First-principles data

Compound  Symmetry  Method  Remark  Mixing energy relative to Zr2WMo3 and Zr2WCr3 in the R-3m structure [meV/atom]
Zr2WCr2Mo  C2/m  rSCAN  doubtful: it includes the strain energy of another functional's geometry  9.805